DFT results

| compound | space group | case | functional | remark | result |
|---|---|---|---|---|---|
| acetic acid adsorbed on α-cristobalite SiO2(101) with 4.9 Cl per nm² | - | coverage 0.61 per nm², intact | r²SCAN+rVV10 | - | distortion energy of the surface on adsorption 0.06 eV; distortion energy of the adsorbate, E_dist,ads 0.01 eV; interaction energy between the deformed adsorbate and the deformed surface -0.53 eV; nonlocal correlation contribution to the adsorption energy (dispersion) -0.24 eV |
| hydroxylated m-ZrO2(001) with 7.5 bridging OH per nm² | - | etch step *Zr + *OH + HI(g) → *Zr-I + H2O(g) (HI turning OH into H2O), 1.07 nm² cell | transition-state theory on RPBE//r²SCAN+rVV10 | not checked against measurements; a barrierless path may exist | log10(r/s⁻¹) for barrier crossing per vacant site from the gas at 1 Torr and 600 °C 1.1 |
| gallium arsenide (GaAs) | F-43m, cubic | interstitial F at the core of the pure-edge Lomer dislocation with Ga core atoms, Burgers vector 1/2⟨110⟩, line along ⟨110⟩, glide plane (001), core structure: 5/7 ring, one defect per 16.0 Å of line | HSE06 on r²SCAN geometries | not checked against measurements; the crystal between the cell's cores is strongly sheared | ground-state charge of the core-segregated defect, Fermi level 47% of the gap above the valence band edge 1 e; most stable charge state in the bulk with the Fermi level 47% of the way up the gap -1 e; charge transition level ε(+1/-1) in the bulk, relative to the VBM 0.23 eV |
| HCN* on Al/Cu-terminated η2-CuAl(001), Miller indices in the b < c < a setting | - | - | RPBE//rev-vdW-DF2 | the same calculation in rev-vdW-DF2 missed its lab check on binding energies | harmonic-oscillator adsorption free energy at 10 Pa, 200 °C 0.31 eV; harmonic-oscillator adsorption free energy at 10 Pa, 300 °C 0.56 eV; harmonic-oscillator adsorption free energy at 10 Pa, 400 °C 0.80 eV |
| β-Si3N4(0001) (NH2: 6.0 nm⁻², NH: 6.0 nm⁻²) | - | band of the bend of CH bonded to two C (the 3rd highest in wavenumber of 9 such; 2 modes per cell) at the reacting site after the step N-H* + SiPh(OMe)3 → N-SiPh(OMe)2* + MeOH, 1.5 nm² cell | r²SCAN+rVV10 | not checked against measurements; the product may have lower forms | absolute IR intensity A per cell (E-field perpendicular to the surface) 1.5 km/mol |
| C2H6(ads) → 2 CH3(ads) on Rh(100) | - | - | harmonic transition-state theory on optB88-vdW//rev-vdW-DF2 | the same calculation in rev-vdW-DF2 missed its lab check on barriers | log10(k1/s⁻¹), forward step, T = 200 °C -5.7; log10(k1/s⁻¹), forward step, T = 300 °C -2.7; log10(k1/s⁻¹), forward step, T = 400 °C -0.6; log10 of the backward rate constant in site⁻¹ s⁻¹ at 300 °C and unit coverages -0.8; log10 of the reactive sticking probability at 300 °C -13.7 |
| amorphous In-Ga-Zn-O (In:Ga:Zn = 3:1:1) | - | O atom (neighbours Zn at 1.84 Å (which has 3 O), Zn at 1.89 Å (4 O), In at 2.07 Å (5 O); 2.65 Å from the defect) at an O vacancy (charge 0; the missing O was bonded to 3 In and 1 Zn; nearest metals In at 1.8 Å, In at 2.1 Å, Zn at 2.4 Å, In at 2.4 Å and Ga at 2.9 Å) | DFT (r2SCAN) | not checked against measurements; a learned potential made the glass; with the core hole its sign may differ | O 1s BE shift (initial state only) vs. mean O BE of the defect-free film 0.52 eV; initial-state contribution to the O 1s binding energy shift, referenced to the same atom with no defect present 0.85 eV |
| non-crystalline In-Zn oxide of metal composition In:Zn = 2:1 | - | In atom (bonded to 6 O; 3.91 Å from the defect) at an O vacancy with one H 3.3 Å away (charge -1; as H on metal; the missing O was bonded to 3 In and 1 Zn; the metals nearest to the vacant site are In at 1.8 Å, In at 1.9 Å, In at 2.0 Å, In at 3.4 Å and In at 3.5 Å) | HSE06 on r²SCAN geometries | such values missed their lab check, which had only other elements; a learned potential made the glass; metals trap two of the electrons, and in HSE06 such forms are almost never as stable as charge +1 | nuclear quadrupole interaction constant C_Q(¹¹⁵In) -173 MHz |